Crystal; System; Method; Remark; Cleavage work within the tungsten, leaving the interfacial tungsten layer attached [J m-2]
coincidence interface of W(110) with N-terminated TiN(111); 14:13 surface unit cells, twist angle 0.8°, in-plane strain in TiN of 0.8% and -2.2%; RPBE; "not checked against measurements; an idealized interface"; 5.84